{"compound": "amorphous indium zinc oxide with an atomic In:Zn ratio of 1:2", "system": "O atom (bonded to 2 In and 2 Zn; 3.72 Å from the defect) at interstitial H (charge +1; as a hydroxyl; nearest metals Zn at 2.3 Å, Zn at 2.5 Å, In at 2.7 Å, In at 2.7 Å and In at 2.7 Å)", "method": "LAK on r2SCAN geometries", "remark": "such values missed their lab check; a learned potential made the glass", "nuclear quadrupole coupling constant C_Q of ¹⁷O [MHz]": 4.54}
{"compound": "ordered Hf0.5Zr0.5O2", "space_group": "Pc", "system": "Ti replacing Hf adjacent to H at an interstitial site (Ti_Hf–H_i), polar orthorhombic phase, Hf and Zr in alternate (001) planes, charge 0, spin 1/2, about C1 symmetry, nucleus: Zr with 7 O at 2.04 to 2.26 Å, 3.33 Å from the atom with the most spin", "method": "r2SCAN on HSE06 geometries", "remark": "hardly checked against measurements for such a metal; the isotropic part lacks core polarization; in a test radical the isotropic part was over 25% off the all-electron value", "⁹¹Zr anisotropic hyperfine coupling constant b (A∥ = a + 2b) [MHz]": 0.22}
{"compound": "amorphous In-Ga-Zn-O (In:Ga:Zn = 3:1:1)", "system": "O atom (neighbours Ga at 1.89 Å (which has 4 O), Zn at 2.08 Å (4 O), In at 2.15 Å (5 O), In at 2.18 Å (6 O); 2.64 Å from the defect) at an O vacancy holding one H (charge +1; as H on metal; the missing O was bonded to 2 In and 2 Zn; nearest metals Zn at 1.7 Å, Zn at 1.8 Å, In at 2.5 Å, In at 2.7 Å and Zn at 3.6 Å)", "method": "DFT (r2SCAN)", "remark": "such values missed their lab check; a learned potential made the glass", "nuclear quadrupole coupling constant C_Q of ¹⁷O [MHz]": 3.43, "quadrupolar asymmetry": 0.59}
{"compound": "perovskite (SrTiO3)_8 containing 6 substitutional Pb at Sr positions", "system": "stress-free crystal modeled by one SQS with P4mm symmetry, pseudocubic lattice constants a ≤ b ≤ c", "method": "r2SCAN+rVV10", "remark": "not checked against measurements", "a-axis lattice constant [angstrom]": 3.892, "b-axis length [angstrom]": 3.892, "c [angstrom]": 4.081, "volume per f.u. [Å^3]": 61.82, "average cation–anion–cation bond angle between linked octahedra [deg]": 168.5}
{"compound": "O adsorbed on Rh(100)", "system": "O at 1.7 at./nm², strongest binding site", "method": "rev-vdW-DF2", "height of O relative to the top atomic plane of the clean surface [angstrom]": 1.03, "distance between O and the closest Rh atom [angstrom]": 2.14, "atoms-in-molecules (AIM) charge of oxygen [e]": -0.80}
{"compound": "Sc-terminated ScSi(010) with one Sc atom in the surface plane replaced by H", "system": "axes c < a < b, H sits at the side of the vacancy, whose formation is included", "method": "BEEF-vdW on rescaled rev-vdW-DF2 geometries", "remark": "the same calculation in rev-vdW-DF2 missed its lab check on pure metals", "energy to substitute H for Sc, with H from ½ H2(g) and Sc returned to Sc(s) [eV]": 2.09, "energy of segregation from the corresponding site 4.8 Å deep to this site (negative if favorable) [eV]": -1.11}
{"compound": "zinc-blende GeSi", "space_group": "F-43m", "system": "S on Ge's site", "method": "hybrid DFT (HSE06)", "remark": "unreliable, as a larger cell changes the relaxation energy greatly", "lattice reorganization energy λ (e⁻ capture, initial q = +2) [eV]": 0.10, "mean phonon energy of the q → q − 1 electron-capture transition with q = +2 [meV]": 34}
{"compound": "orthorhombic RhSi (rhodium monosilicide)", "space_group": "Pnma", "system": "unsupported 0.46-nm-thick nanosheet with (010) faces, made, number of atomic layers N = 3", "method": "PBEsol + non-self-consistent spin-orbit coupling on rescaled r2SCAN geometries", "remark": "functionals differ widely on its moments; run without spin, though it may be magnetic", "N(EF) [states/(eV atom)]": 0.843}